the reaction Pt(Cp)* + H* → Pt* + CpH* on Pt(111) by optB88-vdW//rev-vdW-DF2 (remark: the same calculation in rev-vdW-DF2 missed its lab check; the saddle is only one stage's, and another may be higher; DFT didn't follow the whole path) => Ea relative to separately adsorbed reactants 1.01 eV
zircon (ZrSiO4), vacant O site, net spin 0 μB at charge 0 and 1 μB at charge -1 by HISS (remark: such values missed their lab check) => ΔE_rel at q = 0, initial geometry q = -1 0.91 eV, dimensionless Huang–Rhys coupling constant S for the defect relaxing in charge state 0 from its charge -1 geometry 17, effective phonon energy at charge 0, 0/-1 configuration coordinate 46 meV, ΔE_rel at q = -1, initial geometry q = 0 0.89 eV, dimensionless Huang–Rhys coupling constant S for the defect relaxing in charge state -1 from its charge 0 geometry 17, effective phonon energy at charge -1, 0/-1 configuration coordinate 44 meV
O vacancy near the interface of ZrO2/SiO2 on the (001) surface of Si, 0.8 Å into the amorphous SiO2 from interface 3, the second interface of SiO2 with ZrO2, at a site bonded to 1 Si + 2 Zr by HSE (remark: one site in one model; a metastable level; a nearby site is lower; a lower state of another sort isn't counted; this method missed its lab check) => thermodynamic transition level ε(+1/0) relative to the Si valence band maximum 0.34 eV, separation of the Si conduction-band bottom from the +1/0 charge-state transition level, E_CBM − ε 0.79 eV, ε(+1/0) − E_VBM, a-ZrO2 3.63 eV, Ec − E(+1/0), amorphous ZrO2 1.43 eV, ε(+1/0) − E_VBM, a-SiO2 4.17 eV, Ec − E(+1/0), amorphous SiO2 3.30 eV
zinc blende GaN with Mg on 25% of the cation sites and W on 8.33% of the cation sites, stress-free, one quasi-random Ga32Mg12W4N48 cell by HSE06 on r²SCAN+rVV10 geometries (remark: not checked against measurements) => valence band top measured from that of the wurtzite phase, using anion alignment -0.42 eV, CBO with respect to the wurtzite phase (anion-aligned, positive if higher than in wurtzite) 0.20 eV
germanium (space group Fd-3m, #227), Ag_Ge at the 90° Shockley partial, Burgers vector 1/6⟨112⟩, line along ⟨110⟩, glide plane (111), core structure: glide set, with the double-period reconstruction, one defect per 16.1 Å of line by r²SCAN (remark: this method missed its lab check in Si) => Eb to the dislocation (q = -1, Eb > 0 attractive) 1.30 eV
N vacancy close to the Al0.25Ga0.75N(0001)/Al2O3 interface, 1.5 Å into the Al0.25Ga0.75N from interface 1, the Ga face, (0001), of Al0.25Ga0.75N against Al2O3 by r²SCAN (remark: one site in one model; a metastable level in HSE06; the defect moves or rebonds away from this site; includes a wider rearrangement of the stack; an unsure charge correction; the same calculation in HSE06 missed its lab check) => (+3/+2) charge transition level above the VBM of Al0.25Ga0.75N 2.44 eV, (+2/+1) charge transition level above the VBM of Al0.25Ga0.75N 1.06 eV
amorphous In-Ga-Zn-O (In:Ga:Zn = 2:1:2), O atom (bonded to 1 In, 1 Ga and 1 Zn; 2.46 Å from the defect) at interstitial H (charge +1; as a hydroxyl; nearest metals Zn at 2.3 Å, Ga at 2.5 Å, Zn at 2.5 Å, In at 2.7 Å and Ga at 2.9 Å) by r²SCAN (remark: not checked against measurements; a learned potential made the glass; without the cell's charged background, about 0.2 eV higher per unit of positive charge; with the core hole its sign may differ) => initial-state chemical shift of the O 1s binding energy from its mean in the defect-free film -0.02 eV, ΔEB(O 1s, initial state) with respect to the same site in the defect-free cell 0.23 eV
amorphous InGaZnO4 bearing 6.9 OH groups per square nanometer, surface O atom (bonded to Zn and Ga, and to Ta of the adsorbate; 0.6 Å below the adsorbate-free surface's top heavy atom) beside the adsorbed product of the step O-Ta(NMe2)4* + H2O → O-Ta(NMe2)3(OH)* + HNMe2 (earlier: Ta(NMe2)5 binds at O-H and loses NMe2 as HNMe2), coverage 0.86 per nm² by r²SCAN+rVV10 (remark: one small patch, and a learned potential made the glass; the surface is metastable, as it has a lower form; the product may have lower forms) => O-Zn bond distance 1.89 angstrom, O-Ga bond distance 1.95 angstrom, bond length between surface O and adsorbate Ta 2.00 angstrom
free-standing (101) slab of tetragonal (P42/nmc) Hf0.5Zr0.5O2 with 6 cation layers, indexed on a 3.6 × 3.6 × 5.2 Å cell, Hf and Zr in alternate planes, bare, doped with 1 N for O and 1 F for O per 45 Å² cell, dopants in the middle layers by one-shot HSE06 on r²SCAN+rVV10 orbitals and geometries (remark: not checked against measurements; the doped film is only metastable) => E_sol(N), HF and NH3 consumed, H2O released 1.794 eV per N
amorphous In-Ga-Zn-O (In:Ga:Zn = 4:1:1), Zn atom (bonded to 4 O; 3.85 Å from the defect) at an O vacancy holding one H (charge +1; as H on metal; the missing O was bonded to 3 In and 1 Zn; nearest metals In at 2.2 Å, In at 2.3 Å, Zn at 2.5 Å, In at 2.6 Å and Ga at 3.3 Å) by HSE06 on r²SCAN geometries (remark: such values missed their lab check; a learned potential made the glass) => C_Q(⁶⁷Zn) -32.0 MHz
amorphous In-Ga-Zn-O (In:Ga:Zn = 3:2:1), O atom (bonded to 2 In and 1 Ga at 1.81 to 2.17 Å), defect-free, quenched sample 7 by r²SCAN with semicore states (remark: such values missed their lab check; a learned potential made the glass) => ¹⁷O C_Q 5.63 MHz
Mg substituting for Cu at the Σ5 (310)[001] symmetric tilt grain boundary in θ-CuAl2, 2.2 solute atoms per nm² by PBEsol + Landauer transport (remark: the same calculation in r2SCAN missed its lab check on pure metals' clean boundaries; may include another fault beside the boundary; may not be converged) => additional specific resistance due to the solute 0.084 fΩ m², specific resistance 0.531 fΩ m², mean probability of electron backscattering at the interface 33.7 %, Landauer conductance per unit cross-sectional area 0.6341 ×10¹⁵ S/m²
wurtzite ZnO (space group P63mc), Si on Zn's site next to Sn on Zn's site, charge +2, Cs symmetry, local vibrational mode: the 2nd highest of 6 by r²SCAN (remark: its lab check passed, but had no case like this) => change in harmonic wavenumber when the defect's silicon-28 atom is replaced by silicon-30 -12.5 cm^-1
P4̅m2 InAlP2 with Te at 6.8×10²⁰ cm⁻³ on 3.12% of P sites, ordered alloy, periodic array of neutral dopants, at the undoped r2SCAN lattice, no spin-orbit coupling by TASK on r²SCAN geometries (remark: not checked against measurements) => energy shift of the top of the valence band on doping, with the cores of the host atoms lined up -0.040 eV, unfolded weight at the valence band edge Ev 99 %, percentage contribution of tellurium to the valence band maximum (VBM) 3.0 %, EC(doped) − EC(undoped) with the host cores aligned -0.096 eV, conduction-band-edge spectral weight after doping 93 %, Te contribution to the conduction band minimum 1.7 %
the gas-phase ion-pair formation e⁻ + P(NH2)(OtBu)2 → P(OtBu)2⁺ + NH2⁻ + e⁻ by PBE0-D3(BJ)//ωB97X-D3(BJ) (remark: not checked against measurements) => thermodynamic energy threshold E_thr at 0 K 8.83 eV
hexagonal gallium nitride, In incorporated on the Ga sublattice complexed with Mg incorporated on the Ga sublattice, charge 0, spin 1/2, about C1 symmetry, nucleus: Ga with 4 N at 1.92 to 1.95 Å, 5.05 Å from the atom with the most spin by HSE (remark: may not be the lowest state of this charge; the cell is far too small for this state; sensitive to the k-mesh) => ⁶⁹Ga quadrupole coupling constant -9.03 MHz, η_EFG 0.61, N↑ − N↓ in the atom's Voronoi cell -0.001 electrons, s contribution to the site's PAW-sphere spin magnetisation -0.002 electrons, Nd↑ − Nd↓ in the atom's PAW sphere 0.003 electrons
hydroxylated m-ZrO2(-111) slab with 4.5 bridge-bonded OH per nm² of surface, C atom (bonded to 3 H and C; C-C 1.53 Å) of intact adsorbed AlEt3, coverage 0.75 per nm² by PBEsol ΔSCF on r²SCAN+rVV10 geometries (remark: its lab check passed, but had no case like this; a bond of the surface opens) => binding energy Eb of the carbon 1s level with respect to the vacuum level of the surface without adsorbates (calibrated to one measured line) 289.26 eV
α-cristobalite SiO2(101) surface with 4.9 single silanol groups per nm², band of the bend of OH bonded to La and Si (mixed with the Si-O stretch of OH bonded to La and Si; the 2nd highest in wavenumber of 3 such; one mode per cell) at the reacting site after the step La-O-H* + HfCl4 → La-O-HfCl3* + HCl (earlier: LaCp3 binds at O-H and loses Cp as CpH, then H2O replaces the grafted group's Cp with OH, releasing CpH (twice)), 1.6 nm² cell by r²SCAN+rVV10 (remark: not checked against measurements; the product may have lower forms) => infrared intensity I⊥ (per cell, field perpendicular to the surface plane) 6.3 km/mol
amorphous ZrF4, reaction Zr* + F* + SiI4(g) → ZrI* + SiFI3(g) at a top Zr atom (originally bonded to 6 F), 1.39 nm² cell by RPBE//r²SCAN+rVV10 (remark: not checked against measurements; one site of one small amorphous model) => ligand-uptake reaction energy 0.01 eV
amorphous In-Zn-O with In:Zn = 1:3, In atom (bonded to 6 O; 3.13 Å from the defect) at an O vacancy holding one H (charge -1; as H on metal; the missing O was bonded to 1 In and 3 Zn; nearest metals In at 1.5 Å, Zn at 1.8 Å, Zn at 1.9 Å, Zn at 2.2 Å and In at 3.3 Å) by HSE06 on r²SCAN geometries (remark: such values missed their lab check, which had only other elements; a learned potential made the glass; it may ionize in a larger cell; metals trap two of the electrons, and in HSE06 such forms are almost never as stable as charge +1) => QCC C_Q for In-115 159 MHz
AlH(CH3)2(ads) → Al(CH3)2(ads) + H(ads) on Al-terminated RuAl(100), CH3-precovered at 6.5 nm⁻², 1.07 nm² cell by harmonic transition-state theory on rev-vdW-DF2 (remark: this method missed its lab check on clean surfaces' barriers; the barrier may be too high, as the path starts above the reactants' lowest state; the layer rearranges into a higher form than its reference, and a lower one may exist) => log10 of the forward rate constant in s⁻¹ at 200 °C -1.9, log10 of the forward rate constant in s⁻¹ at 300 °C 0.8, log10 of the forward rate constant in s⁻¹ at 400 °C 2.7, common logarithm of the reaction probability per surface collision from the gas phase at 300 °C, layer blocking not included -9.0
BN (space group F-43m), vanadium (V, which isn't a vacancy) on B's site, charge -1, spin 3/2, about C3v symmetry, nucleus: B with 4 N at 1.51 to 1.59 Å, 2.6 Å from the atom with the most spin, mean of 6 alike by PBEsol on HSE06 geometries => isotropic hyperfine parameter a for ¹¹B 5.09 MHz, A_dip(¹¹B) (A∥ = A_iso + 2A_dip) 0.93 MHz, CQ(¹¹B) -0.40 MHz, N↑ − N↓ in the atom's Voronoi cell 0.020 electrons
gaseous Cu(nacnac)(C2H4), name: (N,N'-dimethyl-2,4-pentanediiminato)(ethylene)copper by binary-encounter-Bethe (BEB) theory on Hartree-Fock orbitals with an ωB97M-V threshold (remark: not checked against measurements) => total electron-impact ionization cross section at the peak 27.9 Å², peak position of the electron-impact ionization cross section 84 eV
slab of AlN(0001) passivated with NH2 on ¾ of its uppermost Al atoms and NH3 on the remaining ¼, at an added HCl coverage of 6.0 per nm², reaction HCl(g) → HCl(surface, split or whole), 1.00 nm² cell by RPBE//r²SCAN+rVV10 (remark: not checked against measurements; the polar slab has an unscreened field) => avg. reaction energy, zero to current coverage -0.97 eV, ΔEr averaged over the coverage interval starting at 4.0 nm⁻² and ending at this coverage -1.05 eV